First-principles data

Q: What does PET-MAD-S 1.6 (machine-learned potential) give for HfZrN2 [P-6m2] (-3% biaxial strain in the (11-20) plane)?
A: The volume per atom is 11 Å^3/atom.

Task: estimate the PBEsol result for C2SiW [P-4m2].
Answer: volume per atom 12 Å^3/atom